First-principles data

Within HISS, B(Ga)-Li(Ga) in wurtzite gallium(III) nitride (spin-polarized, total moment 1 μB at charge state +1 and 0 μB at charge state 0, not the lowest-energy structure but a metastable one at charge state +1) (remark: the same atoms are lower as another defect) is found to have a total mass-weighted distortion ΔQ (+1/0) of 1.91 amu^½ Å and a largest shift in atomic position between the relaxed +1 and 0 charge states of 0.23 Å.

Within HISS, As on Si's site next to interstitial Ni in diamond cubic Si [Fd-3m] (net spin 0 μB at charge +1 and 1 μB at charge 0) (remark: the pair isn't bound at some charges; depends on the cell's size) is found to have a total mass-weighted distortion ΔQ (+1/0) of 0.47 amu^½ Å and a largest shift in atomic position between the relaxed +1 and 0 charge states of 0.05 Å.

Within DD-r²SCAN, Si(Al)-V(N) in 2H-aluminum nitride (net spin moment: 0 μB for charge 0, 1 μB for charge -1) is found to have a total mass-weighted distortion ΔQ (0/-1) of 1.57 amu^½ Å and a largest shift in atomic position between the relaxed 0 and -1 charge states of 0.18 Å.

Within hybrid DFT (HSE06), Si(Al) in sapphire (aluminum oxide) (spin-polarized, total moment 1 μB at charge state 0 and 0 μB at charge state -1, not the lowest-energy structure but a metastable one at charge state -1) (remark: one charge is never the lowest (negative U)) is found to have a total mass-weighted distortion ΔQ (0/-1) of 1.63 amu^½ Å and a largest shift in atomic position between the relaxed 0 and -1 charge states of 0.16 Å.

V(Ge)-V(Ge) in diamond-cubic germanium [#227] (net spin moment: 1 μB for charge -1, 2 μB for charge -2) was studied in hybrid DFT (HSE06) (remark: the spin is unsure; a lower electronic state was found; less sure for a partly filled level; depends on the cell's size), where its total mass-weighted distortion ΔQ (-1/-2) equals 1.26 amu^½ Å and its largest shift in atomic position between the relaxed -1 and -2 charge states equals 0.05 Å.

interstitial O near SiO2 on the (0001)/(000-1) faces of 4H-SiC, model 3 (0.3 Å into the 4H-SiC from interface 1, the Si face, (0001), of 4H-SiC against SiO2, bonded to 2 Si at charge 0, bonded to 2 Si at charge -2) was studied in hybrid DFT (HSE06) (remark: one site in one model; a metastable level; its depth differs with its charge; this method missed its lab check; includes rebonding), where its mass-weighted distortion ΔQ (-1/-2) equals 7.7 amu^½ Å.

As(Si)-C(O) in quartz (silicon dioxide) [#154] (spin-polarized, total moment 2 μB at charge state +3 and 1 μB at charge state +2, not the lowest-energy structure but a metastable one at charge state +2) was studied in DD-r²SCAN (remark: it has rearranged away from the named sites; one charge is never the lowest (negative U); the same atoms are lower as another defect; the spin is unsure; the pair isn't bound at some charges; an unsure charge correction), where its total mass-weighted distortion ΔQ (+3/+2) equals 4.40 amu^½ Å and its largest shift in atomic position between the relaxed +3 and +2 charge states equals 0.44 Å.

Within DD-r²SCAN, Rh(Si) in 3C-silicon carbide [#216] (net spin moment: 0 μB for charge +1, 1 μB for charge 0) is found to have a total mass-weighted distortion ΔQ (+1/0) of 0.73 amu^½ Å and a largest shift in atomic position between the relaxed +1 and 0 charge states of 0.06 Å.

Within hybrid DFT (HSE06), Li(Zn)-Li(Zn) in IGZO [#10] (ordered-cation model, N↑ − N↓ equivalent to 1 μB at q = -1 and 0 μB at q = -2) (remark: the pair isn't bound at some charges) is found to have a total mass-weighted distortion ΔQ (-1/-2) of 4.68 amu^½ Å and a largest shift in atomic position between the relaxed -1 and -2 charge states of 0.35 Å.

Within DD-r²SCAN, Nb(Ga) in β-gallium(III) oxide (Ga sublattice position coordinated by 6 O atoms, mean separation 2.00 Å, total spin magnetization 0 μB (charge state +2), 1 μB (charge state +1)) is found to have a total mass-weighted distortion ΔQ (+2/+1) of 1.89 amu^½ Å and a largest shift in atomic position between the relaxed +2 and +1 charge states of 0.12 Å.

Within DFT (r2SCAN), Fe(Ti) in rutile titania [#136] (net spin moment: 4 μB for charge 0, 5 μB for charge -1) (remark: depends on the cell's size) is found to have a total mass-weighted distortion ΔQ (0/-1) of 1.95 amu^½ Å and a largest shift in atomic position between the relaxed 0 and -1 charge states of 0.13 Å.

Cl(O) in m-zirconium dioxide (O sublattice position coordinated by 3 Zr atoms, mean separation 2.09 Å, total spin magnetization 0 μB (charge state +1), 1 μB (charge state 0)) was studied in DD-r²SCAN, where its total mass-weighted distortion ΔQ (+1/0) equals 1.81 amu^½ Å and its largest shift in atomic position between the relaxed +1 and 0 charge states equals 0.18 Å.